Simulation summary

* [Cr(C₂O₄)(OH)(H₂O)₃] in aqueous solution, octahedral, quartet, ligand bound by 2 carboxyl O; ligand, in any protonation state: oxalate: ωB97M-V/SMD//B3LYP-D4 with no outer waters Wiberg index of the chromium–carboxyl oxygen bond 0.43, Cr–hydroxido Wiberg BO 0.66, minimum chromium–water Wiberg bond index 0.24, maximum chromium–water bond order (Wiberg) 0.28